reaction SiH3CH3* → CH3* + SiH3* on Ru/Si-terminated CsCl-type RuSi(110) precovered with 3.1 PF3 per nm², periodic surface cell of 0.97 square nanometres; harmonic transition-state theory on r2SCAN+rVV10//rev-vdW-DF2 (remark: the same calculation in rev-vdW-DF2 missed its lab check on clean surfaces' barriers; it may split as it lands; the surface itself rearranges); log10 k$_{fwd}$ (s⁻¹) at 200 °C: 0.5; log10 k$_{fwd}$ (s⁻¹) at 300 °C: 2.6; log10 k$_{fwd}$ (s⁻¹) at 400 °C: 4.1